Calculated properties

chalcopyrite CuAlTe$_2$, -0.8% (001) biaxial strain; DFT-r2SCAN; calculated min. direct gap: 1.707 eV; vs experiment: unstrained CuAlTe2 (I-42d): band gap = 2.06 eV